Calculated properties

Crystal & Space group & Case & lab value & Functional & Remark & Result \\
\hline
clean NiSi(010) surface (indexed in Pnma with b as the shortest axis) & - & N atom (bonded to N, and to Ni of the surface) of intact adsorbed N2, 0.89 nm⁻² coverage & - & RPBE ΔSCF on r2SCAN+rVV10 geometries & not checked against measurements; the thin slab distorts; the surface is metastable, as it has a lower form & N 1s binding energy shift relative to N bonded to N in gas-phase N$_{2}$, after adding the work function of the adsorbate-free surface -4.69 eV \\
amorphous HfO$_{2}$ surface bearing 6.7 OH groups per nm² & - & reaction O-H* + Hf(NMe2)4 → O-Hf(NMe2)3* + HNMe2 (first ligand exchange), lateral cell area of 1.19 nm² & - & transition-state theory on r2SCAN+rVV10 & this method missed its lab check on barriers; a barrierless path may exist; a lower path may exist; one patch of a glass that a learned potential made & log₁₀ of the first-order rate constant for reaction from the adsorbed state, in s⁻¹, at 100 °C 8.3; log₁₀ of the first-order rate constant for reaction from the adsorbed state, in s⁻¹, at 200 °C 9.2; log₁₀ of the first-order rate constant for reaction from the adsorbed state, in s⁻¹, at 300 °C 9.7; log₁₀ of the first-order rate constant for reaction from the adsorbed state, in s⁻¹, at 400 °C 10.1 \\
gas-phase ion-pair formation e⁻ + CF3COMe → CF3C(O)CH2⁺ (rearranged) + H⁻ + e⁻ & - & parent molecule: 1,1,1-trifluoroacetone & - & ωB97M-V//ωB97X-D3(BJ) & not checked against measurements & 0 K thermochemical limit for the reaction 12.90 eV \\
NH$_{2}$/NH$_{3}$-terminated AlN(0001) (3:1, one ligand on every top Al) after NH$_{2}$-to-F exchange at 3.0 sites/nm² & - & A = 1.00 nm² per surface cell & - & RPBE//r2SCAN+rVV10 & the polar slab has an unscreened field & shift of the vacuum level from the unmodified surface, relative to the potential deep in the slab 0.48 eV \\
gas-phase dissociation HfCpMe⁻ → HfCp + CH3⁻ & - & - & - & ωB97M-V//ωB97X-D3(BJ) & not checked against measurements & 0 K dissociation energy 3.43 eV \\
4H-silicon carbide & - & Mg at the Si position, 4H structure, k site of the Si sublattice, defect charge -2, phonon-carrier scattering excluded, isotropic average & - & r2SCAN + T-matrix and Boltzmann transport & this method missed its lab check on dopants that give free carriers; the defect's scattering is probably a little low & κ$_{L}$ at 300 K with 1 × 10¹⁷ defects/cm³ 428 W m-1 K-1; κ$_{L}$ at 300 K with 1 × 10¹⁸ defects/cm³ 425 W m-1 K-1; κ$_{L}$ at 300 K with 1 × 10¹⁹ defects/cm³ 399 W m-1 K-1; k$_{ph}$ (300 K, defect conc. 1e20 cm⁻³) 298 W m-1 K-1; lattice part of the thermal conductivity at 300 K with 1 × 10²¹ defects per cm³ 156 W m-1 K-1 \\
elementary step CH$_{3}$NH* + * → CH$_{2}$NH* + H* on Rh(111) & - & - & - & rev-vdW-DF2 & this method missed its lab check & E$_{a}$ from the adsorbed reactant 0.58 eV \\
AlHI* → AlH* + I* on Al/Co-terminated CoAl(110) & - & - & - & rev-vdW-DF2 & this method puts whole depositions too far uphill & reaction energy for separately adsorbed reactants and products -0.07 eV \\
elementary step C$_{2}$H$_{2}$* + * → CHC* + H* on NbSi$_{2}$(10$\bar{1}$2) with Si termination & - & - & - & r2SCAN+rVV10//rev-vdW-DF2 & the same calculation in rev-vdW-DF2 missed its lab check & E$_{a}$ from the adsorbed reactant 1.09 eV; E$_{TS}$ − E(gas-phase reactant) -1.87 eV \\
SiO$_{2}$ on (111) silicon & - & O atom (bonded to 2 Si at 1.63 to 1.66 Å with an angle of 140°; 3.9 Å from the defect's centre; 0.8 Å into the amorphous SiO2 from the interface) at a Si dangling bond (backed by three Si, a centre of the Pb family) (charge 0; spin moment 1 μB; 0.9 Å into the Si from the interface) in a stack & - & r2SCAN ΔSCF on HSE06 geometries & atoms' shifts narrowly missed their lab check; one small model of the interface; the mean of any spin-split line & oxygen 1s binding energy minus its average over the interior of the amorphous SiO$_{2}$ lacking the defect -1.06 eV \\
layered hexagonal (held flat) Al0.75Sc0.25N with Ga on 8.33% of the cation sites & - & clamped to the wurtzite phase's (0001) plane at -2% biaxial strain, one quasi-random Al32Sc12Ga4N48 cell & - & r2SCAN+rVV10 & not checked against measurements & energy relative to the wz film 463.5 meV per formula unit \\
free pair of neutral arsenic and silver atoms & - & pair energy minus the sum of the isolated-atom energies, lowest state found & - & scalar-relativistic CCSD(T) & not checked against measurements & energy relative to the separated atoms at R = 1.4 Å 26.04 eV; energy relative to the separated atoms at R = 1.5 Å 16.02 eV; energy relative to the separated atoms at R = 1.6 Å 9.572 eV; energy relative to the separated atoms at R = 1.8 Å 2.676 eV; energy relative to the separated atoms at R = 2 Å -0.169 eV; energy relative to the separated atoms at R = 2.2 Å -1.226 eV \\
additional Al atom in phosphosilicate glass (PSG) containing one P atom for every eight Si atoms & - & charge +1 e, most stable site in each amorphous cell, cell-averaged & - & DFT (r2SCAN) & this method missed its lab check; the glass is a bond-switching model & shortest Al–X distance (X = any atom) 1.71 Å \\
CuAl & C2/m & Ni on Cu's site, the 4i Cu site whose nearest neighbor is Al at 2.49 Å, cell with β = 125° & - & DFT (r2SCAN) & - & defect relaxation volume (240-site supercell) -2.2 Å^3; d$_{min}$(defect–Al) 2.43 Å; displacement of the Ni defect atom from its site center 0.07 Å; Bader charge of the Ni defect atom -2.08 e \\
free pair of neutral titanium and indium atoms & - & lowest of the calculated electronic states & - & scalar-relativistic r2SCAN & - & gap from the lowest to the next electron configuration found with the atoms 1.4 Å apart 0.31 eV; gap from the lowest to the next electron configuration found with the atoms 1.5 Å apart 0.02 eV; gap from the lowest to the next electron configuration found with the atoms 1.6 Å apart 0.02 eV; gap from the lowest to the next electron configuration found with the atoms 1.8 Å apart 0.01 eV; gap from the lowest to the next electron configuration found with the atoms 2 Å apart 0.36 eV; gap from the lowest to the next electron configuration found with the atoms 2.2 Å apart 0.53 eV \\
perovskite modification of BaZrO$_{3}$ & - & epitaxial (110) film, 0% in-plane biaxial strain, C2/m symmetry & - & DFT (LDA) & not checked against measurements; its symmetry isn't settled & energy of the strained cell relative to the stress-free cell 0.4 meV per formula unit; mean in-plane stress σ$_{∥}$ (tension positive) 0.2 GPa \\
reaction 2 Ni(PF3)4(g) + SiHCl3(g) + H2(g) → Ni2Si(s) + 8 PF3(g) + 3 HCl(g) & - & - & - & optB88-vdW//rev-vdW-DF2 & this method missed its lab check, putting depositions too far uphill & ΔE$_{el}$ for the reaction 4.70 eV; free energy change of the reaction at 200 °C, 1 bar of each gas -1.00 eV; free energy change of the reaction at 300 °C, 1 bar of each gas -2.08 eV; free energy change of the reaction at 400 °C, 1 bar of each gas -3.13 eV \\
GeS$_{2}$ with an amorphous structure & - & reaction Ge-S + HF → Ge-F + H-S of one molecule with one Ge-S bond, scission of a representative 2.26 Å bond, with 4 S around the attacked germanium and 2 Ge subtending 82° at the leaving sulfur & - & r2SCAN on r2SCAN+rVV10 geometries & the same calculation in r2SCAN+rVV10 missed its lab check on reaction energies; a learned potential made the glass & energy change on reaction, starting from the free gas and the gas-free glass (negative when favoured) -0.03 eV \\
model SiOCH: methylated a-SiO$_{2}$, 2.8 Si-CH$_{3}$ nm⁻², 1.4 OH nm⁻² & - & reaction tBuCOOH → C5H10O2(CH3)* (in which the surface's Si-C bond parts, with what it took from the surface in brackets; tBuCOOH = pivalic acid), supercell area 1.45 nm², p$_{gas}$ = 10 Pa & - & transition-state theory on HSE06-D3(BJ)//r2SCAN+rVV10 & r2SCAN+rVV10 missed its lab check on sticking probabilities; one patch of a glass that a learned potential made; the slab may have a lower form; with estimated vibrations & log10 of the first-order rate constant for reaction of the adsorbed species, in s⁻¹, at 250 °C -20.6 \\
amorphous In-Ga-Zn-O (In:Ga:Zn = 3:1:1) & - & O atom (bonded to 3 In and 1 Ga; 2.89 Å from the defect) at an O vacancy (charge 0; the missing O was bonded to 3 In; nearest metals In at 1.9 Å, In at 1.9 Å, In at 2.0 Å, Ga at 3.5 Å and In at 3.8 Å) & - & DFT (r2SCAN) & such values missed their lab check; a learned potential made the glass & nuclear quadrupole coupling constant C_Q of ¹⁷O 2.43 MHz; quadrupole asymmetry parameter η 0.58 \\
TiN(001)/m-ZrO$_{2}$(010)/TiN(001) (+5.5 O/nm²) & - & Zr atom (bonded to 7 O at 2.12 to 2.38 Å; 3.3 Å into the monoclinic ZrO2(010) from the electrode's outer plane) in a stack & - & DFT (r2SCAN) & one small model of the interface & q$_{Bader}$(Zr) in the ground state 2.69 e; electron gain on the core-hole atom in bands within about 1 eV of the Fermi level 0.56 \\
Al at the (10-13)[1-210] symmetric tilt grain boundary in hcp Ru & - & substituting for Ru, 1.5 solute atoms per nm² & - & DFT (r2SCAN) & - & minimum Al-Ru distance 2.51 Å; net atomic charge of the Al solute from Bader analysis 1.99 e; grain boundary expansion relative to the clean boundary, measured along the boundary normal 0.00 Å \\
a shorted capacitor of polar (Pca21) Hf0.5Zr0.5O2 (111) between Ru(0001) electrodes & - & 6 cation planes thick, ordered alloy, hcp Ru strained to fit the film, abrupt single-domain model, polarization counted from cubic fluorite, polarized from bottom to top, with one O vacancy just under cation plane 2 from the bottom (by its place in the cubic fluorite), on a site that is fourfold in the bulk, one per 45 Å², neutral cell & - & r2SCAN+rVV10 & not checked against measurements & relaxed vacancy–Zr nearest-neighbor distance 2.29 Å; relaxed vacancy–O nearest-neighbor distance 2.22 Å; relaxed vacancy–Hf nearest-neighbor distance 2.23 Å \\
Cl$_{2}$ adsorbed on a β-Si$_{3}$N$_{4}$(0001) surface terminated with 6.0 NH$_{2}$ nm⁻² and 6.0 NH nm⁻² & - & 0.67 intact molecules per nm² & - & ωB97M-V//r2SCAN+rVV10 & not checked against measurements & E$_{slab}$+ads − E$_{slab}$ − E$_{ads}$,free -0.28 eV \\
Al(C$_{2}$H$_{5}$)$_{2}$Cl* → Al(C$_{2}$H$_{5}$)$_{2}$* + Cl* on Al/Ir-terminated IrAl(110) & - & - & - & r2SCAN+rVV10//rev-vdW-DF2 & the same calculation in rev-vdW-DF2 missed its lab check & E$_{a}$ from the adsorbed reactant 0.19 eV; E$_{TS}$ − E(gas-phase reactant) -2.22 eV \\
gaseous Nb(OH) & - & name: hydroxoniobium & - & r2SCAN-D4//ωB97X-D3(BJ) & the triplet is spin-contaminated, so the true gap may differ much & triplet energy relative to the quintet (without ZPE) 0.78 eV \\
oxidation of GeH$_{2}$(OH)–SnH$_{3}$ (GeSn model cluster) at the Ge–Sn bond by CH3COOOH(aq) & - & 3 extra explicit waters, c(etchant) = 1 mol/L, oxidation in one step & - & LC-ωPBE-D3(BJ)/SMD//B3LYP-D4 & this method missed its lab check; B3LYP-D4 and ωB97M-V disagree, so the saddle may be misplaced & Gibbs free energy barrier at 25 °C (largest rise from the reactants or any preceding minimum) 146.9 kJ/mol; per-bond log10 TST rate (rate in s⁻¹) for 1 M etchant at T = 25 °C -12.9 \\
MgO & Fm-3m & N on O's site, charge -1 & - & DFT (r2SCAN) & - & Mg Bader charge averaged over 6 atoms located 2.1 Å from the center of the defect 1.66 e; O Bader charge averaged over 10 atoms located 3.0 Å from the center of the defect -1.67 e \\
additional C atom in a-Ta$_{4}$N$_{5}$ & - & avg. across cells & - & r2SCAN on a learned potential's geometries & a learned potential made the glass & mean hop length along the easiest endless path 1.0 Å \\
half-Heusler MgNiSb & - & - & a = 6.048 Å (cubic fluorite-like) & RPBE & - & lattice parameter a 6.1499 Å \\
O in an interstitial site at the commensurate RuAl(110)/TiN(111) interface with Ti termination on the TiN side & - & most stable interstitial site, one solute atom per 1.64 nm², matched at 13:21 surface cells, rotated by 11.3°, TiN strained by 1.7% and -1.2% & - & DFT (r2SCAN) & not checked against measurements; an idealized interface, with no sites tried inside the TiN & E$_{seg}$ relative to a bulk RuAl interstitial site (negative = bound) -2.33 eV \\
one Cl atom replacing one O atom in amorphous Ga-Zn oxide (Ga:Zn atomic ratio 1:5) & - & fourfold O site in the pristine host, with Ga at 1.82 Å and Zn at 1.94, 2.07 and 2.11 Å & - & hybrid DFT (HSE06) & a learned potential made the glass; not checked against measurements; one site in one model & ΔE$_{rxn}$ of O vacancy filling (½Cl$_{2}$ reference, charge 0 → +1, E$_{F}$ = E$_{C}$, negative when favored) -0.86 eV; ΔE$_{rxn}$ of O vacancy filling (½Cl$_{2}$ reference, charge +2 → +1, E$_{F}$ = E$_{C}$, negative when favored) -1.73 eV \\